Simulation summary

formula; method; remark; Ru-Cl bond length in the transition state (breaking bond) [angstrom]; imaginary frequency of the transition state (magnitude, rigid slab) [cm⁻¹]; Bader charge on the adsorbate in the transition state (net) [e]; zero-point energy correction to the forward activation energy [eV]
RuCl₂(CO)₃* → RuCl(CO)₃* + Cl* on Al/Ru-terminated RuAl(110); rev-vdW-DF2; "the barrier may be too low, as DFT didn't follow the whole path; it probably has a faster way to split"; 3.21; 55; -2.53; -0.02